First-principles data

Crystal  Space group  System  Theory  Frequency below which heat is carried in 100 nm grains (50%) [cm-1]  Frequency below which heat is carried in 100 nm grains (90%) [cm-1]
Ba2As2O5  P21/c  at 300 K  DFT-r2SCAN  47  194
Cu4MnSi2S7  C2  at 600 K  DFT-r2SCAN  41  63
rhombohedral thallium neodymium selenide TlNdSe2  No. 166  at a temperature of 300 K  r2SCAN+rVV10  57  146
orthorhombic Zn2Na2Si2O7  No. 40  at a temperature of 300 K  DFT-r2SCAN  62  147